Computed values

LDA on r2SCAN+rVV10 geometries predicts that a free-standing (-111) film of 6 cation layers cut from monoclinic (P21/c) ZrO2 (2×1 cell, bare, doped with 2 Al for Zr and 1 O vacancy per 89 Å² cell, dopants in the outermost cation layer) (remark: not checked against measurements) has a solution energy E$_{sol}$ with respect to α-alumina and monoclinic ZrO$_2$ of 0.825 eV per Al and a change in E$_{vac}$(dopant side) − E$_{vac}$(far side) due to doping of -0.36 eV.